crystal & method & remark & result \\
\hline
CsCl-type TiTc(110) on a tetragonal BaTiO3(100) substrate & r2SCAN+rVV10 & this method failed a lab check: work of separation & work of separation 2.54 J/m² \\
cubic Mg2Si(111) on a trigonal La2O3(01-11) substrate, lattice match 2 & r2SCAN+rVV10 & - & work of separation 0.963 J/m²; shortest distance across 1.99 Å; interface dipole 1.34 eV \\